At the N12 level, Sn₂PbO₆ in Cm, No. 8 shows an orientationally averaged effective hole mass (harmonic average) of 2.660 m_0 and a mixing energy relative to PbO₂ and SnO₂ in the C2/m structure of 9.834 meV per atom.
At the DFT (PBEsol) level, SnCd₂Te₃ in Pmn2₁, No. 31 (remark: doubtful) shows an orientationally averaged effective hole mass (harmonic average) of 0.395 m_0.
At the rev-vdW-DF2 level, HfSn₃S₃Se₅ in P3m1, No. 156 shows an orientationally averaged effective hole mass (harmonic average) of 0.569 m_0.
At the SCAN level, ScInO₃ in R3̄, No. 148 shows an orientationally averaged effective hole mass (harmonic average) of 1.809 m_0.